First-principles data

Task: estimate the DFT (LDA) result for TaNb$_{3}$N$_{4}$ [No. 5] (remark: doubtful: it includes the strain energy of another functional's geometry).
Answer: NbN–TaN mixing energy (I41md endmembers as reference) -2.367 meV atom⁻¹